Formula	Case	Theory	Remark	Result
low-cristobalite SiO2(101) (single-silanol coverage: 4.9 nm⁻²)	band of the bend of HfH bonded to four O (one mode per cell) at the reacting site after the step O-Hf(OMe)3* → O-HfH(OMe)2* + H2C=O (earlier: Hf(OMe)4 monomer binds at O-H and loses OMe as MeOH), cell area 1.6 nm²	r2SCAN+rVV10	such values missed their lab check in r2SCAN+rVV10; the product may have lower forms	harmonic wavenumber 645 cm-1; harmonic wavenumber with D in place of H 454 cm-1
Si3N4 (amorphous, surface NH2: 4.3 nm⁻², surface NH: 4.3 nm⁻²)	band of the N-H stretch of weakly hydrogen-bonded NH bonded to Hf and two Si (one mode per cell) at the reacting site after the step N-H* + Hf(NMe2)4 → N-Hf(NMe2)3* + HNMe2, cell area 1.2 nm²	r2SCAN+rVV10	such values missed their lab check in r2SCAN+rVV10; one small patch, and a learned potential made the glass; the product may have lower forms	harmonic wavenumber 3303 cm-1; harmonic wavenumber with D in place of H 2412 cm-1
uncovered (110) face of molybdenum	gain peak (mostly the C-H stretch of CH3 bonded to Mo and Si) in the infrared difference spectrum (after less before, reacting groups only, field normal to the surface, 20 cm-1 line width) of the step SiMe3(NMe2) → SiMe3* + NMe2*, cell area 1.1 nm²	r2SCAN+rVV10	such values missed their lab check in r2SCAN+rVV10; the product may have lower forms	harmonic wavenumber 3020 cm-1
amorphous InGaZnO4 slab bearing 6.9 OH per square nanometer of surface	band of the rock of CH3 bonded to Ga (2 modes per cell) at the reacting site after the step O-GaMe2* + H2O → O-GaMe(OH)* + CH4 (earlier: GaMe3 binds at O-H and loses Me as CH4), cell area 1.2 nm²	r2SCAN+rVV10	such values missed their lab check in r2SCAN+rVV10; one small patch, and a learned potential made the glass; the product may have lower forms	harmonic wavenumber (intensity-weighted mean) 760 cm-1; harmonic wavenumber with D in place of H 583 cm-1
ferroelectric orthorhombic HfO2	native oxygen interstitial complexed with a native oxygen interstitial, charge 0, at a 3-fold site of O, C1 symmetry, local vibrational mode: the highest of 2, mainly a stretch of O-O	r²SCAN	its lab check passed, but had no case like this	harmonic wavenumber 940 cm-1; harmonic wavenumber (¹⁸O in place of ¹⁶O at both of the defect's O) 919 cm-1; harmonic wavenumber (¹⁸O in place of ¹⁶O at an O 1.46 Å from the defect's O) 910 cm-1
otherwise H-terminated Si(110)	gain peak (mostly the Ge-H stretch of GeH bonded to Ge and two Si) in the infrared difference spectrum (after less before, reacting groups only, field normal to the surface, 20 cm-1 line width) of the step BH3(g) → BH2* + H* (at two bonded surface atoms (bare Ge and bare Ge)), cell area 1.3 nm²	r2SCAN+rVV10	the product may have lower forms	harmonic wavenumber 2062 cm-1
cubic BN	native boron interstitial, charge 0, C2v symmetry, local vibrational mode: the highest of 3, mainly a stretch of N-B	HSE06 at r2SCAN's lattice	-	harmonic wavenumber 1810 cm-1